* Nb2O5 (P-1), Ge(Nb) center, 1 in every 8 substituted: DFT (PBEsol) (remark: doubtful: it relaxed to a cell whose proportions differ from the given one's by over 8%) net spin moment of the cell 1 μB, largest spin moment on one atom 0.584 μB